Computed values

When NbPtGe in Pnma is calculated with PBEsol, the ħω_p (minimum over directions) is 2.39 eV, the highest Drude plasma frequency along any direction is 2.65 eV, the root mean square Fermi velocity is 2.48 10⁵ m/s, the ρ0λ is 21.1 10⁻¹⁶ Ω m², the ρλ along the best axis is 19.9 10⁻¹⁶ Ω m² and the product of bulk resistivity and mean free path along the least favourable axis is 22.1 10⁻¹⁶ Ω m².
When Y6C3I7 in Cm is calculated with PBE, the ħω_p (minimum over directions) is 0.10 eV, the highest Drude plasma frequency along any direction is 1.94 eV, the root mean square Fermi velocity is 2.79 10⁵ m/s, the ρ0λ is 118.1 10⁻¹⁶ Ω m², the ρλ along the best axis is 40.2 10⁻¹⁶ Ω m² and the transport spin polarization (negative if minority spins dominate) is 0.0 %.
We ran r²SCAN on YAlGe in Cmcm and found that its ħω_p (minimum over directions) is 3.38 eV, its highest Drude plasma frequency along any direction is 4.76 eV, its root mean square Fermi velocity is 7.05 10⁵ m/s, its ρ0λ is 21.1 10⁻¹⁶ Ω m², its ρλ along the best axis is 15.3 10⁻¹⁶ Ω m² and its product of bulk resistivity and mean free path along the least favourable axis is 30.0 10⁻¹⁶ Ω m².
When NaCu4S3 in Cmcm is calculated with PBE, the ħω_p (minimum over directions) is 1.13 eV, the highest Drude plasma frequency along any direction is 3.40 eV, the root mean square Fermi velocity is 3.18 10⁵ m/s, the ρ0λ is 34.5 10⁻¹⁶ Ω m², the ρλ along the best axis is 14.7 10⁻¹⁶ Ω m² and the product of bulk resistivity and mean free path along the least favourable axis is 120.1 10⁻¹⁶ Ω m².
We ran PBE on KZrS2 in P6_3/mmc and found that its ħω_p (minimum over directions) is 0.89 eV, its highest Drude plasma frequency along any direction is 2.08 eV, its root mean square Fermi velocity is 2.24 10⁵ m/s, its ρ0λ is 38.9 10⁻¹⁶ Ω m², its ρλ along the best axis is 30.0 10⁻¹⁶ Ω m² and its product of bulk resistivity and mean free path along the least favourable axis is 95.9 10⁻¹⁶ Ω m².
We ran PBE on Ir2Pt3Al2P in P-42m and found that its ħω_p (minimum over directions) is 2.05 eV, its highest Drude plasma frequency along any direction is 2.35 eV, its root mean square Fermi velocity is 2.48 10⁵ m/s, its ρ0λ is 26.8 10⁻¹⁶ Ω m², its ρλ along the best axis is 25.5 10⁻¹⁶ Ω m² and its product of bulk resistivity and mean free path along the least favourable axis is 29.8 10⁻¹⁶ Ω m².
When Ti6Si2B in P-62m is calculated with r²SCAN, the ħω_p (minimum over directions) is 1.86 eV, the highest Drude plasma frequency along any direction is 4.46 eV, the root mean square Fermi velocity is 3.18 10⁵ m/s, the ρ0λ is 17.6 10⁻¹⁶ Ω m², the ρλ along the best axis is 8.0 10⁻¹⁶ Ω m² and the product of bulk resistivity and mean free path along the least favourable axis is 44.1 10⁻¹⁶ Ω m².
When Ti3IrN in I4/mcm is calculated with PBE, the ħω_p (minimum over directions) is 3.16 eV, the highest Drude plasma frequency along any direction is 3.87 eV, the root mean square Fermi velocity is 3.79 10⁵ m/s, the ρ0λ is 16.6 10⁻¹⁶ Ω m², the ρλ along the best axis is 14.1 10⁻¹⁶ Ω m² and the product of bulk resistivity and mean free path along the least favourable axis is 18.2 10⁻¹⁶ Ω m².